{"formula": "NbSi2", "sg": "P6222", "case": "V_Nb–O complex", "xc": "PBEsol on rescaled r2SCAN geometries", "remark": "not checked against measurements", "log₁₀ cv for 50% O trapping at 100 °C (cv in vacancies per host atom)": -22.7, "log₁₀ cv for 50% O trapping at 400 °C (cv in vacancies per host atom)": -12.9, "log₁₀ cv for 50% O trapping at 800 °C (cv in vacancies per host atom)": -8.4}